{"formula": "silicon carbide (SiC)", "sg": "P63mc", "case": "interstitial Li at the C core of the basal 90° Shockley partial, 4H polytype, Burgers vector 1/3⟨1-100⟩, line along ⟨11-20⟩, glide plane (0001), core structure: glide set, with the single-period reconstruction, one defect per 12.3 Å of line", "xc": "r2SCAN", "remark": "not checked against measurements", "transition level above the bulk valence band (+1/-1, at the core) [eV]": 1.62}
{"formula": "zinc telluride (ZnTe)", "sg": "F-43m", "case": "Cl on Te's site at the Te core of the 30° Shockley partial, Burgers vector 1/6⟨112⟩, line along ⟨110⟩, glide plane (111), lowest core structure found, one defect per 17.3 Å of line", "xc": "r2SCAN", "remark": "not checked against measurements", "transition level above the bulk valence band (+1/-1, in the bulk) [eV]": 1.44}
{"formula": "carbon (C)", "sg": "Fd-3m", "case": "C vacancy at the 90° Shockley partial, Burgers vector 1/6⟨112⟩, line along ⟨110⟩, glide plane (111), core structure: glide set, with the double-period reconstruction, one defect per 10.1 Å of line", "xc": "HSE06 on r2SCAN geometries", "remark": "not checked against measurements", "transition level above the bulk valence band (+1/0, in the bulk) [eV]": 0.75, "transition level above the bulk valence band (0/-1, in the bulk) [eV]": 2.27, "transition level above the bulk valence band (-1/-2, in the bulk) [eV]": 4.81}
{"formula": "GaN", "sg": "P63mc", "case": "Se on N's site at the threading screw (c-type) dislocation, Burgers vector [0001], line along [0001], lowest core structure found, one defect per 10.4 Å of line", "xc": "r2SCAN", "remark": "not checked against measurements", "transition level above the bulk valence band (+1/-1, at the core) [eV]": 2.00}
{"formula": "silicon (Si)", "sg": "Fd-3m", "case": "interstitial Be at the perfect 60° dislocation, Burgers vector 1/2⟨110⟩, line along ⟨110⟩, glide plane (111), core structure: glide set, with a 5/7 ring and its core atoms paired along the line, one defect per 15.4 Å of line", "xc": "r2SCAN", "remark": "not checked against measurements", "transition level above the bulk valence band (+2/+1, in the bulk) [eV]": 0.14, "transition level above the bulk valence band (+1/0, in the bulk) [eV]": 0.55}
{"formula": "germanium (Ge)", "sg": "Fd-3m", "case": "Cu on Ge's site at the perfect screw dislocation, Burgers vector 1/2⟨110⟩, line along ⟨110⟩, core structure: glide set, reconstructed with a double period, one defect per 16.1 Å of line", "xc": "r2SCAN", "remark": "not checked against measurements", "transition level above the bulk valence band (0/-1, in the bulk) [eV]": 0.06, "transition level above the bulk valence band (-1/-2, in the bulk) [eV]": 0.25}